First-principles data

transition-state theory on r2SCAN+rVV10 (no better than guessing on published processes) predicts that the initial uptake of isopropoxodimethylaluminium after the inhibitor aniline (100 Pa; a layer with a one-molecule gap in each cell wherever it stays) on clean (110) surface of tungsten in comparison with amorphous SiO$_{2}$ bearing 4.1 OH per square nanometer (gas-phase precursor at a pressure of 10 Pa) (remark: this method missed its lab check on sticking probabilities; first steps on ideal surfaces, not a film's selectivity; one patch of a glass that a learned potential made; the reference surface relaxed to a lower form; the slab has a lower form; this approach missed its lab check on selectivity; uptake on SiO2 may be too high; uptake on W(110) may be too high) has a log10 of the uptake rate on W(110) over that on SiO2 (150 °C) of 0.0, a log10 of the uptake rate on W(110) over that on SiO2 (250 °C) of 0.0 and a log10 of the uptake rate on W(110) over that on SiO2 (350 °C) of 0.0.